First-principles data

substitutional Si at a lattice site 0.7 Å below the stepped Mo(321) surface
functional: RPBE on rescaled rev-vdW-DF2 geometries
remark: the same calculation in rev-vdW-DF2 missed its lab check on pure metals
E_sub (Si replacing Mo, solid Si and Mo as references): -1.43 eV
segregation energy ΔE_seg referenced to a like site 4.0 Å beneath the surface (negative values favour this site): -1.08 eV

Ru_Pt defect 1.0 Å beneath the Si-terminated (011) surface of PtSi, axes b < a < c
functional: BEEF-vdW on rescaled rev-vdW-DF2 geometries
remark: the same calculation in rev-vdW-DF2 missed its lab check on pure metals
E_sub (Ru replacing Pt, solid Ru and Pt as references): 0.19 eV
segregation energy ΔE_seg referenced to a like site 4.0 Å beneath the surface (negative values favour this site): 0.44 eV

Al_Nb defect 4.6 Å below the Nb(110) surface
functional: r2SCAN+rVV10 on rescaled rev-vdW-DF2 geometries
remark: the same calculation in rev-vdW-DF2 missed its lab check on pure metals
E_sub (Al replacing Nb, solid Al and Nb as references): -0.82 eV

Mg_Ru defect 4.2 Å below the Ru(0001) surface
functional: r2SCAN+rVV10 on rescaled rev-vdW-DF2 geometries
remark: the same calculation in rev-vdW-DF2 missed its lab check on pure metals
E_sub (Mg replacing Ru, solid Mg and Ru as references): 0.69 eV

Si-terminated C54-TiSi2(111) surface with one Si atom at 4.4 Å depth replaced by H, axes a < b < c, H sits at the side of the vacancy, whose formation is included
functional: BEEF-vdW on rescaled rev-vdW-DF2 geometries
remark: the same calculation in rev-vdW-DF2 missed its lab check on pure metals; the clean surface is partly reconstructed
substitution energy (H taken from gaseous ½ H2, Si returned to solid Si): 2.09 eV

Hf in place of one Ni atom 1.7 Å below the Ni/Si-terminated NiSi(111) surface, axes b < a < c, Hf relaxes off the site
functional: rev-vdW-DF2
remark: this method missed its lab check on pure metals; a host atom moved far off its site
substitution energy of Hf for Ni relative to solid Hf and ferromagnetic bulk Ni: 0.89 eV

As in place of one W atom 2.2 Å below the W(110) surface
functional: RPBE on rescaled rev-vdW-DF2 geometries
remark: the same calculation in rev-vdW-DF2 missed its lab check on pure metals
substitution energy E_sub with AsH3 gas minus 3/2 H2 as the As reservoir and solid W as the W reservoir: 1.57 eV
segregation energy ΔE_seg referenced to a like site 4.4 Å beneath the surface (negative values favour this site): 0.21 eV

P_Ta defect 1.3 Å beneath the Al-terminated (110) surface of Al3Ta, P relaxes off the site
functional: r2SCAN+rVV10 on rescaled rev-vdW-DF2 geometries
remark: the same calculation in rev-vdW-DF2 missed its lab check on pure metals
substitution energy E_sub with PH3 gas minus 3/2 H2 as the P reservoir and solid Ta as the Ta reservoir: 2.07 eV
segregation energy ΔE_seg referenced to a like site 4.0 Å beneath the surface (negative values favour this site): -0.24 eV

Si-terminated IrSi(011) slab with Sb substituted at one Si site 4.5 Å below the surface, axes b < a < c
functional: r2SCAN+rVV10 on rescaled rev-vdW-DF2 geometries
remark: the same calculation in rev-vdW-DF2 missed its lab check on pure metals; a whole plane shifted sideways, so it may depend on the slab's size
substitution energy E_sub with SbH3 gas minus 3/2 H2 as the Sb reservoir and solid Si as the Si reservoir: 0.05 eV

Sb_Rh defect 4.3 Å below the Rh(111) surface
functional: rev-vdW-DF2
remark: this method missed its lab check on pure metals
substitution energy E_sub with SbH3 gas minus 3/2 H2 as the Sb reservoir and solid Rh as the Rh reservoir: -1.69 eV

Si-terminated MnP-type RhSi(011) with one Si atom replaced by Ge at a depth of 4.2 Å, axes b < a < c
functional: RPBE on rescaled rev-vdW-DF2 geometries
remark: the same calculation in rev-vdW-DF2 missed its lab check on pure metals
E_sub (Ge replacing Si, solid Ge and Si as references): 0.68 eV

Rh-for-Cu substitution in amorphous Cu50Ta50, mean over sites
functional: PBEsol on r2SCAN geometries
remark: not checked against measurements; a learned potential made the glass; only 2 sites gave a value
substitutional energy with respect to bulk rhodium and bulk copper: -1.01 eV

In_Cu defect 3.6 Å below the Cu(100) surface
functional: BEEF-vdW on rescaled rev-vdW-DF2 geometries
remark: the same calculation in rev-vdW-DF2 missed its lab check on pure metals
substitution energy E_sub with InH3 gas minus 3/2 H2 as the In reservoir and solid Cu as the Cu reservoir: -1.69 eV
segregation energy ΔE_seg referenced to a like site 5.4 Å beneath the surface (negative values favour this site): 0.00 eV

Ru in place of one Sc atom 2.6 Å below the Al/Sc-terminated Al3Sc(111) surface
functional: BEEF-vdW on rescaled rev-vdW-DF2 geometries
remark: the same calculation in rev-vdW-DF2 missed its lab check on pure metals
E_sub (Ru replacing Sc, solid Ru and Sc as references): 0.69 eV
segregation energy ΔE_seg referenced to a like site 4.9 Å beneath the surface (negative values favour this site): -0.73 eV

S in place of one Al atom 4.2 Å below the Al/Ni-terminated NiAl(110) surface
functional: RPBE on rescaled rev-vdW-DF2 geometries
remark: the same calculation in rev-vdW-DF2 missed its lab check on pure metals
E_f(S_Al) referenced to H2S(g) − H2(g) and solid Al: 2.84 eV

CoAl(110) slab with one B atom substituted at the Co site 4.1 Å below its Al/Co-terminated surface
functional: RPBE on rescaled rev-vdW-DF2 geometries
remark: the same calculation in rev-vdW-DF2 missed its lab check on pure metals; run without spin, though it may be magnetic
substitutional formation energy E_f (μ_B from gaseous BH3 minus 3/2 H2, μ_Co from ferromagnetic solid Co): 2.05 eV

S in place of one Ru atom 4.3 Å below the Al-terminated RuAl(100) surface
functional: RPBE on rescaled rev-vdW-DF2 geometries
remark: the same calculation in rev-vdW-DF2 missed its lab check on pure metals
E_f(S_Ru) referenced to H2S(g) − H2(g) and solid Ru: 1.96 eV

N in place of one Al atom in the top plane of the Al-terminated θ-CuAl2(001) surface, N relaxes off the site
functional: RPBE on rescaled rev-vdW-DF2 geometries
remark: the same calculation in rev-vdW-DF2 missed its lab check on pure metals
substitution energy E_sub with NH3 gas minus 3/2 H2 as the N reservoir and solid Al as the Al reservoir: 0.94 eV

RhAl(110) slab with one I atom substituted at the Rh site 4.3 Å below its Al/Rh-terminated surface
functional: r2SCAN+rVV10 on rescaled rev-vdW-DF2 geometries
remark: the same calculation in rev-vdW-DF2 missed its lab check on pure metals
energy to replace one rhodium atom with iodine, referred to gaseous HI less half a molecule of H2 and to solid rhodium: 7.69 eV

substitutional Si at a top-layer Ni site of the Ni-terminated δ-Ni2Si(100) surface, axes b < a < c
functional: BEEF-vdW on rescaled rev-vdW-DF2 geometries
remark: the same calculation in rev-vdW-DF2 missed its lab check on pure metals; the clean slab may be magnetic
substitution energy of Si for Ni relative to solid Si and ferromagnetic bulk Ni: 0.03 eV

substitutional O on one Si site 2.5 Å below the Si-terminated (112) surface of tetragonal WSi2
functional: r2SCAN+rVV10 on rescaled rev-vdW-DF2 geometries
remark: the same calculation in rev-vdW-DF2 missed its lab check on pure metals; metastable, as a structure with a displaced host atom lies over 1 eV lower
E_f(O_Si) referenced to H2O(g) − H2(g) and solid Si: 3.34 eV
segregation energy ΔE_seg referenced to a like site 4.4 Å beneath the surface (negative values favour this site): -0.21 eV

Ge_Al defect 2.2 Å beneath the Al/Ir-terminated (110) surface of IrAl
functional: RPBE on rescaled rev-vdW-DF2 geometries
remark: the same calculation in rev-vdW-DF2 missed its lab check on pure metals
E_sub (Ge replacing Al, solid Ge and Al as references): 1.73 eV
segregation energy ΔE_seg referenced to a like site 4.4 Å beneath the surface (negative values favour this site): -0.36 eV

S in place of one Si atom in the top plane of the Si-terminated TaSi2(10-12) surface, S relaxes off the site
functional: BEEF-vdW on rescaled rev-vdW-DF2 geometries
remark: the same calculation in rev-vdW-DF2 missed its lab check on pure metals
E_f(S_Si) referenced to H2S(g) − H2(g) and solid Si: -0.82 eV
segregation energy ΔE_seg referenced to a like site 4.2 Å beneath the surface (negative values favour this site): -1.73 eV

Zn on Ti's site in amorphous Ti42C17N41, mean over sites
functional: r2SCAN
remark: not checked against measurements; a learned potential made the glass
substitutional energy with respect to bulk zinc and bulk titanium: 3.68 eV